DFT results

Crystal, Symmetry, Theory, Result
K3Tl3CdF8, R-3m, r²SCAN, average K Bader charge 0.88 e; average Tl Bader charge 0.84 e; average Cd Bader charge 1.45 e; average F Bader charge -0.83 e
ordered Bi2Te1.5Se1.5, R3m, r2SCAN+rVV10, average Bi Bader charge 0.94 e; average Te Bader charge -0.43 e; average Se Bader charge -0.82 e
Ca2Sn3Bi3, P-62m, r2SCAN+rVV10, average Ca Bader charge 1.34 e; average Sn Bader charge -0.03 e; average Bi Bader charge -0.86 e
FrTlF3, Fm-3m, r²SCAN, average Fr Bader charge 0.94 e; average Tl Bader charge 1.39 e; average F Bader charge -0.78 e
β-bismuth tetratitanate, -, r²SCAN, average Bi Bader charge 1.98 e; average Ti Bader charge 2.35 e; average O Bader charge -1.22 e
MnCr2Ti3(PO4)6, P1, r2SCAN+U, average Mn Bader charge 1.63 e; average Cr Bader charge 1.60 e; average Ti Bader charge 2.48 e; average P Bader charge 3.90 e; average O Bader charge -1.49 e
CaScNi2As2, P63/mmc, r²SCAN, average Ca Bader charge 1.41 e; average Sc Bader charge 1.56 e; average Ni Bader charge -0.37 e; average As Bader charge -1.12 e
MgPdP, P-62m, r²SCAN, average Mg Bader charge 1.67 e; average Pd Bader charge -0.48 e; average P Bader charge -1.19 e
GdCuPb, P63mc, r²SCAN, average Gd Bader charge 1.48 e; average Cu Bader charge -0.50 e; average Pb Bader charge -0.98 e
LiYbW2O8, P2/c, r²SCAN, average Li Bader charge 0.92 e; average Yb Bader charge 2.26 e; average W Bader charge 3.10 e; average O Bader charge -1.17 e
NbPdPt, Pmmm, r²SCAN, average Nb Bader charge 1.35 e; average Pd Bader charge -0.51 e; average Pt Bader charge -0.84 e
TaFeP2, Pnma, r²SCAN, average Ta Bader charge 1.48 e; average Fe Bader charge 0.41 e; average P Bader charge -0.95 e
Sc4FeSe, Pnma, r²SCAN, average Sc Bader charge 1.23 e; average Fe Bader charge -3.22 e; average Se Bader charge -1.71 e
Ba2MgAl3Ge4, P-4m2, r²SCAN, average Ba Bader charge 1.22 e; average Mg Bader charge 1.49 e; average Al Bader charge 1.22 e; average Ge Bader charge -1.90 e
Ba2CuSn2F14, C2/c, r2SCAN+U, average Ba Bader charge 1.78 e; average Cu Bader charge 1.44 e; average Sn Bader charge 2.82 e; average F Bader charge -0.76 e
KZnPuSe3, Cmcm, r2SCAN+rVV10, average K Bader charge 0.83 e; average Zn Bader charge 0.71 e; average Pu Bader charge 1.72 e; average Se Bader charge -1.09 e